Calculated properties

ωB97M-V//ωB97X-D3(BJ) predicts that removal of one neutral bromine atom from gaseous SeBr$_2$⁻ to leave SeBr⁻ (remark: not checked against measurements) has a 0 K dissociation energy of 1.93 eV.

ωB97M-V//ωB97X-D3(BJ) gives the gas-phase dissociation PO(OMe)2⁻ → PO(OMe) + OCH3⁻ (remark: not checked against measurements) a 0 K dissociation energy of 2.59 eV.